Simulation summary

EV93 gives KBa<sub>2</sub>O<sub>6</sub>I [Fm-3m] a computed minimum direct band gap of 3.798 eV.
PBE0 gives Sr4Zn3HgAs4 [P1] (remark: doubtful) a computed minimum direct band gap of 2.077 eV.
HSE06 gives ordered Sn<sub>0.125</sub>Ge<sub>0.75</sub>Si<sub>0.125</sub> [I-4] (ε<sub>biax</sub> = +2% in the (001) plane) a computed minimum direct band gap of 0.414 eV, a ΔE vs. the undeformed cell of 7.620 meV atom⁻¹ and a half-trace of the in-plane stress tensor (compression negative) of 2.485 GPa.
evGW@r2SCAN predicts that LiLa<sub>2</sub>NbO<sub>6</sub> [R3] has a computed minimum direct band gap of 6.439 eV.
DSH predicts that K<sub>2</sub>AgSbO<sub>4</sub> [I-4] (cell parameters taken from K<sub>2</sub>NaSbO<sub>4</sub>) has a computed minimum direct band gap of 4.309 eV.
r2SCAN predicts that Ba<sub>2</sub>As<sub>2</sub>O<sub>7</sub> [Imma] has a computed minimum direct band gap of 1.218 eV.
HSE06 gives CaSbO<sub>2</sub>Cl [P2<sub>1</sub>/m] (ε<sub>biax</sub> = +1% in the (001) plane) a computed minimum direct band gap of 4.885 eV.
PBE0-1/3 gives ordered Mg<sub>0.25</sub>Cd<sub>0.75</sub>Se<sub>0.25</sub>Te<sub>0.75</sub> [Pmm2] (+2% [010] uniaxial strain, lateral dimensions fixed) a computed minimum direct band gap of 2.853 eV.